First-principles data

compound	space group	system	method	remark	eigenvalue of A(²⁹Si) closest to zero [MHz]	middle principal silicon-29 HFC value by magnitude [MHz]	²⁹Si HF tensor principal value A$_{ii}$ (largest in magnitude) [MHz]
diamond cubic Si	Fd-3m, No. 227	yttrium in an interstitial position ($\mathrm{Y_{i}}$), charge +2, spin 1/2, about C3v symmetry, nucleus: Si with 4 Si at 2.35 Å, 5.99 Å from the atom with the most spin, mean of 3 alike	HSE06 hybrid DFT	the isotropic part lacks core polarization	-15.3	-15.5	-17.2